Simulation summary

Crystal, Space group, System, Theory, Result, measured
AgCuGeTe4Zn, "I-4, tetragonal", -, r²SCAN, density 5.90 g/cm³; energy above competing phases 24 meV/atom; cohesive energy 2.86 eV/atom, -
BiAuO2, P21/m, -, r²SCAN, density 10.37 g/cm³; energy above competing phases 49 meV/atom; cohesive energy 3.66 eV/atom, -
Co2Ga9Y3, "Immm, orthorhombic", -, r²SCAN, density 7.00 g/cm³; energy above competing phases 30 meV/atom; cohesive energy 3.93 eV/atom; states at Fermi level 0.19 per eV per atom, -
Al3CdGaSb4Se, "R3m, rhombohedral", -, r2SCAN+rVV10, density 4.76 g/cm³; energy above competing phases 19 meV/atom; cohesive energy 3.27 eV/atom, -
FeMn2Rh, "F-43m, cubic", -, r²SCAN, density 8.20 g/cm³; energy above competing phases 134 meV/atom; cohesive energy 4.29 eV/atom; states at Fermi level 0.47 per eV per atom, -
Cr7Ti6, "R-3m, rhombohedral", -, r²SCAN, density 6.01 g/cm³; energy above competing phases 137 meV/atom; cohesive energy 3.90 eV/atom; states at Fermi level 0.83 per eV per atom, -
Cu2ErScTe4, "P3m1, trigonal", -, r2SCAN+rVV10, density 6.68 g/cm³; energy above competing phases 36 meV/atom, -
Br6CdPb2, "P-3, trigonal", -, r2SCAN+rVV10, density 5.94 g/cm³; energy above competing phases 28 meV/atom; cohesive energy 2.85 eV/atom, -
ZrO2, P42/nmc, -, r²SCAN, density 6.03 g/cm³; energy above competing phases 27 meV/atom; cohesive energy 7.51 eV/atom, "density = 6.1 g/cm³ (tetragonal, high-temperature form); ZrO2 (monoclinic, P21/c): cohesive energy = 7.562 eV per atom (0 K)"
Ce3In, "Pm-3m, cubic", -, r2SCAN+rVV10, density 7.82 g/cm³; energy above competing phases -21 meV/atom; cohesive energy 4.23 eV/atom; states at Fermi level 1.88 per eV per atom, -
Pt3Sc2Si5, "Ibam, orthorhombic", -, r²SCAN, density 8.36 g/cm³; energy above competing phases 36 meV/atom; cohesive energy 5.72 eV/atom; states at Fermi level 0.25 per eV per atom, -
InLu7O32Y8, "Cm, monoclinic", -, r²SCAN, density 7.11 g/cm³; energy above competing phases 28 meV/atom; cohesive energy 6.36 eV/atom, -
Ba16Hf7GeO32, P4/mmm, -, r²SCAN, density 7.25 g/cm³; energy above competing phases 21 meV/atom; cohesive energy 6.38 eV/atom, -
Ca3Ga3N5, "P-1, triclinic", -, r²SCAN, density 4.37 g/cm³; energy above competing phases 37 meV/atom; cohesive energy 4.35 eV/atom, -
Na3ScF6, R3, -, r²SCAN, density 2.85 g/cm³; energy above competing phases -16 meV/atom; cohesive energy 4.76 eV/atom, "Na3ScF6 (β, P21/c): density = 2.87 g/cm³ (X-ray density, X-ray diffraction)"
Ba3KMg8O32P8, "P-1, triclinic", -, r2SCAN0, density 2.96 g/cm³; energy above competing phases 69 meV/atom, -
stannite Cu2GeHgTe4, "I-42m, tetragonal", -, r2SCAN+rVV10, density 6.70 g/cm³; energy above competing phases 1 meV/atom; cohesive energy 2.99 eV/atom, "density = 6.783 g/cm³ (stannite, 300 K, X-ray)"
Ti6ZnSb, P-6m2, no spin, r²SCAN, density 5.82 g/cm³; cohesive energy 4.27 eV/atom; states at Fermi level 0.758 per eV per atom, -
RbNbOI4, C2, -, r²SCAN, density 4.57 g/cm³; energy above competing phases 14 meV/atom; cohesive energy 3.50 eV/atom, -
lithium metasilicate, "Cmc2_1, orthorhombic", -, r2SCAN+rVV10, density 2.58 g/cm³; energy above competing phases -45 meV/atom; cohesive energy 5.52 eV/atom, density = 2.52 g/cm³ (298 K)
LaY3S6, P21/m, -, r²SCAN, density 4.12 g/cm³; energy above competing phases -11 meV/atom; cohesive energy 5.86 eV/atom, -
Bi14Mo5O36, "C2, monoclinic", -, r²SCAN, density 7.92 g/cm³; energy above competing phases 1 meV/atom; cohesive energy 4.62 eV/atom, -
BiNi2Sc5, "I4/mcm, tetragonal", -, r²SCAN, density 5.53 g/cm³; energy above competing phases 18 meV/atom; cohesive energy 4.44 eV/atom; states at Fermi level 0.88 per eV per atom, -
Ca2Rh, Fm-3m, -, r²SCAN, density 3.74 g/cm³; energy above competing phases 118 meV/atom; cohesive energy 3.43 eV/atom; states at Fermi level 0.85 per eV per atom, -
STPP, "C2/c, monoclinic", -, r2SCAN+rVV10, density 2.70 g/cm³; energy above competing phases -3 meV/atom; cohesive energy 4.94 eV/atom, Na5P3O10 (phase not stated): density = 2.52 g/cm³
sphalerite zinc telluride, -, -, r2SCAN+rVV10, density 5.70 g/cm³; energy above competing phases -363 meV/atom; cohesive energy 2.63 eV/atom, "density = 5.72 g/cm³, cohesive energy = 2.4 eV per atom"
ZrW2, Fd-3m, -, r²SCAN, density 13.72 g/cm³; energy above competing phases -135 meV/atom; cohesive energy 7.34 eV/atom; states at Fermi level 0.39 per eV per atom, density = 14.31 g/cm³ (Cu2Mg type)
Nb2NiGe2, C2/m, -, r²SCAN, density 8.56 g/cm³; cohesive energy 5.52 eV/atom; states at Fermi level 0.209 per eV per atom, -
orthorhombic LaGaO3, Pnma, -, r²SCAN, density 7.21 g/cm³; energy above competing phases -16 meV/atom; cohesive energy 6.02 eV/atom, "density = 7.208 g/cm³ (perovskite, from unit-cell volume)"
Sr3Bi2O, Pbam, -, r²SCAN, density 6.21 g/cm³; energy above competing phases 68 meV/atom; cohesive energy 3.74 eV/atom; states at Fermi level 0.06 per eV per atom, -
SmPd2Al3, P6/mmm, -, r²SCAN, density 6.91 g/cm³; energy above competing phases -50 meV/atom; states at Fermi level 0.40 per eV per atom, -
BaZnOS, P63mc, -, r²SCAN, density 4.85 g/cm³; energy above competing phases 66 meV/atom; cohesive energy 4.31 eV/atom, -